ZnCdTe₂ in P4̄m2
functional: r2SCAN
calculated band gap: 1.34 eV

Ta₅Al₂C₃ in R3̄m, (0001)-plane biaxial strain: -2%
functional: r2SCAN
calculated band gap: 0.00 eV

InAl₅P₆ in Cm, lattice fixed to that of GaAl₅P₆
functional: PBE+D3(BJ)
calculated band gap: 1.81 eV

NiAuSn₈ in C222, (100)-plane biaxial strain: +1.2%
functional: PBEsol
calculated band gap: 0.00 eV

WMo₃S₆Se₂ in Cm, P = 6 GPa
functional: PBE0@PBE
calculated band gap: 1.62 eV

PbCdS₂ in I4/mcm
functional: PBE0
calculated band gap: 0.92 eV

Sr₂PbZrO₆ in Fm3̄m
functional: HSE06@PBE
calculated band gap: 4.39 eV

HCoO₂ in P1̄, lattice fixed to that of HFeO₂
functional: PBEsol
calculated band gap: 0.00 eV

Ba₃Ru₂SnO₉ in Cmmm
functional: PBE
calculated band gap: 0.00 eV

Ge₅C₃ in P4̄3m, lattice fixed to that of Si₅C₃
functional: LDA
calculated band gap: 0.00 eV

Na2GaAlO4 in P-3m1
functional: HSE06
calculated band gap: 2.75 eV

YSc₄InN₆ in C2
functional: HSE06
calculated band gap: 1.83 eV

Zr₂InC MAX phase, (0001)-plane biaxial strain: -3%
functional: LDA
calculated band gap: 0.00 eV

Ge₄SSeTe₂, 2D sheet, in-plane ε_xx = ε_yy = +3.2%
functional: HSE06@PBE
remark: doubtful: the step to a band edge, which was taken from another method's bands, may not hold here
calculated band gap: 1.24 eV

Cs₂AuPI₆ in P4/mmm
functional: LDA
calculated band gap: 0.00 eV

YAlO3 in R32
functional: PBEsol
calculated band gap: 4.02 eV